Computed values

| Crystal | Symmetry | Method | Static permittivity |
|---|---|---|---|
| YAlF<sub>6</sub> (yttrium aluminum fluoride) | Fm-3m, #225 | PBEsol | 5 |
| Cs2AgAs | Cmcm | r2SCAN | 12 |